Computed values

When a neutral vacancy on the O sublattice (V_O) (next to 1 Bi and 2 In) in BiIn2IrO8 in Cmmm, orthorhombic (24-atom cell) is calculated with DFT (r2SCAN) (remark: not the ground state), the mean outward shift of the defect site's first shell of neighbours is 0.090 Å and the largest shift of a host atom is 0.227 Å. When O32Pb2Ta15 in R-3, rhombohedral is calculated with DFT (r2SCAN), the formation energy is -2.80 eV/atom.